Simulation summary

Crystal, System, Functional, Remark, Defect level (+2/0) above E_V of 4H-SiC [eV]
"V_C near the interface of SiO2 on the polar faces of 4H-SiC, model 3", "in 4H-SiC, 3.2 Å from interface 2 on the C face (000-1) facing SiO2, bonded to 4 Si", TASK, one site in one model; includes a wider rearrangement of the stack; involves a charge that breaks a bond of the interface's own; the same calculation in HSE06 missed its lab check, 0.93